First-principles data

When gaseous Fe(CO)4(NCMe) (name: (acetonitrile)tetracarbonyliron) is calculated with B2GP-PLYP-D3(BJ)//ωB97X-D3(BJ) (remark: not checked against measurements; the double hybrid and the other functionals disagree; spin-contaminated), the adiabatic EA (anion relaxes to weakly associated fragments) is 0.06 eV.
We ran PBE0-D3(BJ)//ωB97X-D3(BJ) on gaseous B(CH2SiMe3)Cl2 (name: dichloro(trimethylsilylmethyl)borane) (remark: not checked against measurements; the ion is at best metastable) and found that its adiabatic electron affinity EA_ad is 0.07 eV and its VDE of the anion is 1.20 eV.
We ran r2SCAN-D4//ωB97X-D3(BJ) on gaseous BMe(AsH3) (name: (arsine)(methyl)boron) (remark: not checked against measurements; a ground state's spin is unsure; the ion is at best metastable) and found that its adiabatic electron affinity EA_ad is 0.56 eV.
When gaseous OiPr (name: isopropoxyl radical) is calculated with PBE0-D3(BJ)//ωB97X-D3(BJ) (remark: this method's mean absolute error is over its lab check's limit), the adiabatic electron affinity EA_ad is 1.63 eV.